| compound | symmetry | system | method | atomic volume [Å3/atom] |
|---|---|---|---|---|
| tetragonal Sc₅In₂N₇ | I4/mmm | +2% biaxial strain in the (110) plane | DFT-PBE | 12 |
| Li3SeS2 | P4/mmm | - | MACE-MPA-0 (machine-learned potential) | 16 |